Calculated properties

tetragonal SnGeO4 (I41/a, #88), (001) facet, 5.5 Å slab by HSE06@PBE → theoretical direct band gap 2.844 eV
Hg2MgZn3Se6 (P1) by RPBE → formation enthalpy -0.66 eV atom⁻¹
trigonal AgAl (P-3m1, #164), (10-10) facet, 7.7 Å slab by DFT-r2SCAN (remark: doubtful: it includes the strain energy of another functional's geometry) → specific surface energy 0.71 J/m2
tetragonal Na2BrCl (P4/mmm, #123), (110) facet, 11.5 Å slab by PBE+D3(BJ) (remark: doubtful: it includes the strain energy of another functional's geometry) → specific surface energy 0.27 J/m2
MgCdTe2 (I-42d), (110) surface, 4.6 Å film by PBE0@PBE → theoretical direct band gap 3.826 eV
In (Im-3m), (111) surface, 7.7 Å film by DFT-PBEsol (remark: doubtful) → electronic DOS in a window of about ±0.2 eV centered on the Fermi energy 0.452 states/eV per atom
rhombohedral In2GaAlSb4 (R3m, #160), (11-20) facet, 9.1 Å slab by DFT-PBE → mean NN distance 2.748 Å, film thickness measured between the outermost atomic centers 7.772 Å, minimum nearest-neighbour distance 2.675 Å
rhombohedral barium metatitanate (R3m, #160), neutral missing Ba atom, cell size N_atoms = 35 by DFT-PBEsol (remark: doubtful: the moment doesn't fit the electron count, so bands are partly filled on this k-mesh) → total spin magnetic moment of the cell 1.7 μ_B, max. atomic spin moment m_s 0.093 μ_B
CaMg2Sb2 (P-3m1), (10-11) surface, 14.2 Å film by DFT-r2SCAN → mean NN distance 2.874 Å, film thickness measured between the outermost atomic centers 13.92 Å, minimum nearest-neighbour distance 2.741 Å
monoclinic SbNbSe4 (P2/m, #10), freestanding sheet, 2L by rVV10 → electronic DOS in a window of about ±0.2 eV centered on the Fermi energy 0.194 states/eV per atom
orthorhombic Mn2RuGe (Ama2, #40) by RPBE (remark: doubtful) → theoretical E_g 0.00 eV
In2SeS, neutral In-on-Se antisite defect in a sheet, 36-atom supercell, referenced to the pure elements by DFT-r2SCAN (remark: doubtful: it includes the strain energy of another functional's geometry) → defect formation enthalpy ΔH_f 3.15 eV
2H-CdI2 (P-3m1), sheet, 1 layer by PBE+D3(BJ) → formation enthalpy -0.81 eV atom⁻¹
monoclinic Sn4Ge4Se7Te (Pm, #6) by rVV10 → lattice parameter along the a axis 9.027 Å, b-axis lattice constant 4.151 Å, lattice parameter c 11.83 Å
monoclinic Fe2P2S3Se3 (Cm, #8), freestanding sheet, 1-layer-thick film by PET-OMat-S (machine-learned potential) (remark: doubtful: it includes the strain energy of another functional's geometry) → formation enthalpy -0.17 eV atom⁻¹
trigonal Zn3SSeTe (P3m1, #156), neutral missing Zn atom (next to 4 Te), 36-atom supercell, referenced to the pure elements by DFT-PBE → defect formation enthalpy ΔH_f 1.42 eV
CdTe (P3m1), neutral Cd vacancy, 36-atom cell, Cd-rich by PBEsol+D3(BJ) (remark: doubtful: it includes the strain energy of another functional's geometry) → defect formation enthalpy ΔH_f 2.43 eV
SnGe13Si2 (P3m1), Bi substituting for Ge (site 8 of 13), 1 in 39 by PW91 (remark: doubtful: it includes the strain energy of another functional's geometry) → substitution energy 1.19 eV
monoclinic Rh2CoNi2Al5 (C2/m, #12) by PET-OMat-S (machine-learned potential) → mean atomic volume 12.6 Å³/atom
orthorhombic MgZn7O8 (Amm2, #38), N-for-O substitution (site 3 of 5), with 6.25% nitrogen by DFT-PBEsol (remark: doubtful: the moment doesn't fit the electron count, so bands are partly filled on this k-mesh) → total spin magnetic moment of the cell 0.581 μ_B, max. atomic spin moment m_s 0.204 μ_B
Sc2GeHfO7 (Cm), (010) surface, 8.8 Å film by DFT-PBEsol → specific surface energy 1.16 J/m2
tetragonal SrCoNiAs2 (I-4m2, #119), (100) facet, 6.0 Å slab by DFT-PBE → mean NN distance 2.464 Å, film thickness measured between the outermost atomic centers 4.621 Å, minimum nearest-neighbour distance 2.215 Å
pyrite palladium diselenide, As-for-Se substitution, with 6.25% arsenic by PW91 → electronic DOS in a window of about ±0.4 eV centered on the Fermi energy 0.549 states/eV per atom
α-CsHF2 (I4/mcm), (100) surface, 9.2 Å film by DFT-PBEsol → VBM depth below vacuum 7.46 eV
GaAlSb2 (R3m), (11-20) surface, 6.5 Å film by DFT-PBE → work function Φ 4.63 eV
monoclinic Co3Al4 (C2/m, #12), (001) facet, 13.5 Å slab by DFT-PBEsol (remark: doubtful: the run may have ended in a false, metastable or unconverged electronic or spin state) → work function Φ 4.42 eV
monoclinic PtPdTe2Se2 (Pm, #6), neutral Pt-on-Se antisite defect (next to 1 Pd and 2 Pt), 24-atom supercell, referenced to the pure elements by DFT (LDA) (remark: doubtful: it includes the strain energy of another functional's geometry) → defect formation enthalpy ΔH_f 1.20 eV
A-gadolinium sesquioxide, (0001) facet, 17.5 Å slab by DFT-r2SCAN → max. atomic spin moment m_s 6.752 μ_B
PtAl2 (I4/mmm), Pd substituting for Pt, under +1% of biaxial strain in the (001) plane, 1 in 8 by DFT-PBEsol → lattice parameter along the a axis 4.211 Å, lattice parameter c 5.822 Å, average bond length at the dopant site (8 nearest neighbors) 2.564 Å, relative change in volume per atom -0.033 %
Li2CrO4 (Cmcm), neutral O vacancy (2-fold site), 28-atom cell by DFT-PBEsol → maximum displacement of a host atom from its unrelaxed position 1.321 Å
trigonal In2NAs (P3m1, #156), (11-20) facet, 5.8 Å slab by DFT-PBEsol → conduction band minimum below the vacuum level 4.63 eV
rhombohedral MnBi2Se2Te2 (R3m, #160), freestanding sheet, 2L by r²SCAN+rVV10 → net magnetization 0.71 μB per atom